Simulation summary

formula; space group; case; theory; energy of cleavage [J/m^2]
BiSbSTe2; R3m, no. 160; sheet, 1-layer-thick film; PBE+D3(BJ); 0.5